Computed values

[r2SCAN] strontium plumbate (space group R-3) (remark: doubtful): directionally averaged hole effective mass (harmonic mean) = 2.201 m₀
[PBEsol+U] Cu2LuLaO2Se2 (space group P4mm): directionally averaged hole effective mass (harmonic mean) = 0.460 m₀
[r2SCAN] LaSbS2F2 (space group Pmn21), (001) plane strained biaxially by +0.75%: theoretical min. direct gap = 2.069 eV
[PBEsol] RbNaSc2S4 (space group P-6m2): stiffness matrix element C13 = 27.35 GPa, stiffness matrix element C33 = 99.57 GPa, stiffness matrix element C44 = 24.54 GPa, ν (Hill average) = 0.256, longitudinal sound velocity vl (polycrystalline) = 5.501 km/s, transverse wave speed cT in a polycrystalline solid = 3.149 km/s
[SevenNet-0+D3(BJ) (machine-learned potential)] SnIrTe (space group P21/c), fixed IrSnSe cell: lowest zone-center optical phonon frequency (negative if imaginary) = 42.64 cm^-1
[PBEsol] InV2 (space group I4/mmm), (001) plane strained biaxially by -2%: volume per atom = 15.2 Å³/atom
[PBEsol] Bi2In2Cd3Mg (space group Fmmm): theoretical band gap Eg = 0.00 eV
[PET-OMat-S (machine-learned potential)] Mn2Pd2Sr2SiGe3 (space group C2): K0 = 87 GPa
[r²SCAN+D3(BJ)-ATM] KRbSe (space group Pnma): ΔHf = -1.32 eV per atom
[HSE06] Sc4NSe3 (space group Cmmm): theoretical band gap Eg = 0.00 eV
[HSE06] Zr3AlC2 MAX phase (space group P63/mmc): theoretical band gap Eg = 0.00 eV
[HSE06] AgLi3Cl4 (space group R3m), (0001) plane strained biaxially by +2%: theoretical band gap Eg = 4.21 eV